Computed values

When a tungsten dopant on a hafnium site complexed with a zirconium dopant on a hafnium site (W_{Hf}–Zr_{Hf}) in baddeleyite-type HfO2 (charge 0, spin 1, about C1 symmetry) is calculated with r2SCAN on HSE06 geometries, the combined contribution of all hafnium atoms to the net spin magnetisation is 0.07 electrons, the combined contribution of all oxygen atoms to the net spin magnetisation is 0.45 electrons, the combined contribution of all tungsten atoms to the net spin magnetisation is 1.47 electrons and the combined contribution of all zirconium atoms to the net spin magnetisation is 0.02 electrons.
We ran HSE06 hybrid DFT on a tantalum dopant on a hafnium site complexed with an oxygen interstitial (Ta_{Hf}–O_{i}) in HfZrO4 (Pc, No. 7) (polar orthorhombic phase, Hf and Zr in alternate (001) planes, charge -2, spin 1/2, about C1 symmetry) and found that its combined contribution of all hafnium atoms to the net spin magnetisation is 0.04 electrons, its combined contribution of all oxygen atoms to the net spin magnetisation is 0.24 electrons, its combined contribution of all tantalum atoms to the net spin magnetisation is 0.69 electrons and its combined contribution of all zirconium atoms to the net spin magnetisation is 0.04 electrons.